DFT results

## alpha-V2O5 [Pmmn], substitutional niobium impurity at the vanadium site
r2SCAN+rVV10 with HSE06 band edges results
remark: further charges may be stable
unpaired electron count at charge +3: 1
unpaired electron count at charge 0: 0.00

## orthorhombic MnCoSi [Pnma], neutral Si vacancy, Si-rich
r²SCAN results
unrelaxed defect formation energy: 3.41 eV
net magnetic moment change Δμ: 1.5 μ_B

## BaCu2Se2 [Pnma], Mg on Cu's site, site 4c at 0.06 0.25 0.89
r2SCAN with HSE06 band edges results
remark: further charges may be stable
ε(+/0) − Ev: 1.68 eV
Ec − ε(+/0): 0.01 eV

## rhombohedral LiTaO3, oxygen vacancy migration, charge state +2
RPA+ on HSE06's orbitals results
remark: not checked against measurements
single-hop diffusion barrier at the second-shortest hop distance of 2.79 Å: 1.28 eV